An In atom (bonded to 5 O; 2.75 Å from the defect) at an O vacancy with one H 2.6 Å away (charge -1; as H on metal; the missing O was bonded to 2 In and 2 Zn; the metals nearest to the vacant site are In at 1.6 Å, In at 2.0 Å, Zn at 2.2 Å, Zn at 2.3 Å and Ga at 3.4 Å) in InGaZnO₄ (amorphous, low density, 5.24 g/cm³) was studied in LAK on r2SCAN geometries (remark: such values missed their lab check, which had only other elements; a learned potential made the glass; metals trap two of the electrons, and in HSE06 such forms are almost never as stable as charge +1), where its ¹¹⁵In quadrupolar coupling constant C_Q equals 245 MHz.
An In atom (bonded to 6 O; 3.11 Å from the defect) at interstitial H (charge -1; as a hydroxyl; nearest metals Zn at 2.4 Å, In at 2.5 Å, Zn at 2.7 Å, In at 2.8 Å and In at 3.0 Å) in amorphous In-Ga-Zn oxide (In:Ga:Zn = 4:1:1) was studied in LAK on r2SCAN geometries (remark: such values missed their lab check, which had only other elements; a learned potential made the glass; it may ionize in a larger cell; metals trap two of the electrons, and in HSE06 such forms are almost never as stable as charge +1), where its ¹¹⁵In quadrupolar coupling constant C_Q equals -204 MHz.
An In atom (bonded to 6 O; 3.47 Å from the defect) at interstitial H (charge -1; as a hydroxyl; nearest metals Zn at 2.5 Å, In at 2.6 Å, In at 2.6 Å, Ga at 2.6 Å and In at 2.9 Å) in amorphous In-Ga-Zn-O (In:Ga:Zn = 3:1:1) was studied in HSE06 on r2SCAN geometries (remark: such values missed their lab check, which had only other elements; a learned potential made the glass; metals trap two of the electrons, and in HSE06 such forms are almost never as stable as charge +1; includes a lasting rearrangement of the glass), where its ¹¹⁵In quadrupolar coupling constant C_Q equals 234 MHz.
An In atom (bonded to 5 O; 3.83 Å from the defect) at interstitial H (charge -1; as H on metal; nearest metals Ga at 1.5 Å, In at 2.3 Å, Ga at 3.4 Å, Ga at 3.7 Å and Zn at 3.8 Å) in amorphous In-Ga-Zn-O (In:Ga:Zn = 3:2:1) was studied in LAK on r2SCAN geometries (remark: such values missed their lab check, which had only other elements; a learned potential made the glass; usually not the lowest form at this charge; includes a lasting rearrangement of the glass), where its ¹¹⁵In quadrupolar coupling constant C_Q equals -206 MHz.
Within DFT (r2SCAN), an In atom (bonded to 6 O; 3.88 Å from the defect) at an O vacancy holding one H (charge -1; as H on metal; the missing O was bonded to 2 In and 1 Ga; nearest metals In at 2.0 Å, In at 2.1 Å, Ga at 2.1 Å, Zn at 2.7 Å and Zn at 3.2 Å) in amorphous In-Ga-Zn-O (In:Ga:Zn = 2:1:1) (remark: such values missed their lab check, which had only other elements; a learned potential made the glass; it may ionize in a larger cell; metals trap two of the electrons, and in HSE06 such forms are almost never as stable as charge +1) is found to have a ¹¹⁵In quadrupolar coupling constant C_Q of -198 MHz and an EFG tensor asymmetry of 0.65.
Within LAK on r2SCAN geometries, an In atom (bonded to 5 O; 3.42 Å from the defect) at an O vacancy holding one H (charge -1; as H on metal; the missing O was bonded to 4 In; nearest metals In at 2.0 Å, In at 2.3 Å, In at 2.3 Å, In at 2.3 Å and In at 3.6 Å) in amorphous oxide of In and Ga in the atomic ratio 3:1 (remark: such values missed their lab check, which had only other elements; a learned potential made the glass; it may ionize in a larger cell; metals trap two of the electrons, and in HSE06 such forms are almost never as stable as charge +1) is found to have a ¹¹⁵In quadrupolar coupling constant C_Q of 297 MHz.
Within HSE06 on r2SCAN geometries, an In atom (with a share of the trapped electrons; neighbours O at 2.15, 2.16, 2.19 and 2.27 Å; nearest metal Ga at 2.65 Å; 1.77 Å from the defect) at an O vacancy holding one H (charge -1; as H on metal; the missing O was bonded to 1 In and 2 Ga; nearest metals Ga at 1.7 Å, In at 1.8 Å, Ga at 2.2 Å, Ga at 3.2 Å and Ga at 3.3 Å) in amorphous oxide of In and Ga in the atomic ratio 1:5 (remark: such values missed their lab check, which had only other elements; a learned potential made the glass; metals trap two of the electrons, and in HSE06 such forms are almost never as stable as charge +1) is found to have a ¹¹⁵In quadrupolar coupling constant C_Q of 340 MHz and an EFG tensor asymmetry of 0.72.
An In atom (bonded to 6 O; 3.42 Å from the defect) at interstitial H (charge +1; as a hydroxyl; nearest metals Zn at 2.3 Å, In at 2.5 Å, In at 2.6 Å, In at 2.8 Å and In at 2.9 Å) in amorphous oxide of In and Zn in the atomic ratio 1:2 was studied in LAK on r2SCAN geometries (remark: such values missed their lab check, which had only other elements; a learned potential made the glass), where its ¹¹⁵In quadrupolar coupling constant C_Q equals -141 MHz.
An In atom (bonded to 6 O; 2.88 Å from the defect) at interstitial H (charge +1; as a hydroxyl; nearest metals Zn at 2.4 Å, Zn at 2.4 Å, Zn at 2.5 Å, Zn at 2.8 Å and Zn at 2.8 Å) in amorphous oxide of In and Zn in the atomic ratio 1:5 was studied in LAK on r2SCAN geometries (remark: such values missed their lab check, which had only other elements; a learned potential made the glass), where its ¹¹⁵In quadrupolar coupling constant C_Q equals -148 MHz.
An In atom (bonded to 5 O; 3.47 Å from the defect) at interstitial H (charge -1; as a hydroxyl; nearest metals In at 2.4 Å, In at 2.5 Å, In at 2.7 Å, In at 2.9 Å and In at 2.9 Å) in amorphous In2O3 was studied in HSE06 on r2SCAN geometries (remark: such values missed their lab check, which had only other elements; a learned potential made the glass; it may ionize in a larger cell; metals trap two of the electrons, and in HSE06 such forms are almost never as stable as charge +1; includes a lasting rearrangement of the glass), where its ¹¹⁵In quadrupolar coupling constant C_Q equals 390 MHz.
Within DFT (r2SCAN), an In atom (bonded to 5 O; to 4 O without the defect; 3.74 Å from the defect) at an O vacancy (charge 0; the missing O was bonded to 4 In; nearest metals In at 1.7 Å, In at 1.9 Å, In at 2.3 Å, In at 2.4 Å and Ga at 3.5 Å) in amorphous oxide of In and Ga in the atomic ratio 2:1 (remark: such values missed their lab check, which had only other elements; a learned potential made the glass; it may ionize in a larger cell) is found to have a ¹¹⁵In quadrupolar coupling constant C_Q of 165 MHz and an EFG tensor asymmetry of 0.57.
An In atom (bonded to 5 O and 1 H; to 6 O without the defect; 2.28 Å from the defect) at an O vacancy holding two H (charge +2; as one H on metal and a hydroxyl; the missing O was bonded to 4 In; nearest metals In at 2.1 Å, In at 2.3 Å, In at 2.3 Å, In at 2.6 Å and Ga at 3.5 Å) in amorphous In-Ga-Zn-O (In:Ga:Zn = 3:1:2) was studied in DFT (r2SCAN) (remark: such values missed their lab check, which had only other elements; a learned potential made the glass), where its ¹¹⁵In quadrupolar coupling constant C_Q equals -147 MHz and its EFG tensor asymmetry equals 0.87.
Within LAK on r2SCAN geometries, an In atom (bonded to 6 O; 3.18 Å from the defect) at an O vacancy holding two H (charge 0; as two H on metals; the missing O was bonded to 4 In; nearest metals In at 1.9 Å, In at 2.1 Å, In at 2.4 Å, In at 2.6 Å and In at 3.4 Å) in amorphous oxide of In and Zn in the atomic ratio 2:1 (remark: such values missed their lab check, which had only other elements; a learned potential made the glass) is found to have a ¹¹⁵In quadrupolar coupling constant C_Q of -140 MHz.
An In atom (bonded to 6 O; 3.24 Å from the defect) at interstitial H (charge -1; as H on metal; nearest metals Zn at 1.7 Å, Zn at 1.8 Å, In at 3.0 Å, Ga at 3.0 Å and In at 3.2 Å) in amorphous In-Ga-Zn oxide (In:Ga:Zn = 2:1:2) was studied in DFT (r2SCAN) (remark: such values missed their lab check, which had only other elements; a learned potential made the glass; usually not the lowest form at this charge), where its ¹¹⁵In quadrupolar coupling constant C_Q equals -194 MHz and its EFG tensor asymmetry equals 0.81.
An In atom (bonded to 5 O; 3.27 Å from the defect) at an O vacancy holding two H (charge +2; as one H on metal and a hydroxyl; the missing O was bonded to 2 In and 1 Ga; nearest metals Ga at 1.8 Å, In at 2.1 Å, In at 2.5 Å, Ga at 2.9 Å and Zn at 3.1 Å) in amorphous In-Ga-Zn-O (In:Ga:Zn = 2:3:1) was studied in DFT (r2SCAN) (remark: such values missed their lab check, which had only other elements; a learned potential made the glass), where its ¹¹⁵In quadrupolar coupling constant C_Q equals 283 MHz and its EFG tensor asymmetry equals 0.25.
Within HSE06 on r2SCAN geometries, an In atom (bonded to 6 O; 2.52 Å from the defect) at an O vacancy with one H 2.2 Å away (charge -1; as H on metal; the missing O was bonded to 2 In and 2 Ga; the metals nearest to the vacant site are In at 1.5 Å, Zn at 1.7 Å, In at 2.3 Å, Ga at 2.8 Å and Ga at 3.7 Å) in amorphous In-Ga-Zn-O (In:Ga:Zn = 4:2:3) (remark: such values missed their lab check, which had only other elements; a learned potential made the glass; metals trap two of the electrons, and in HSE06 such forms are almost never as stable as charge +1) is found to have a ¹¹⁵In quadrupolar coupling constant C_Q of -146 MHz.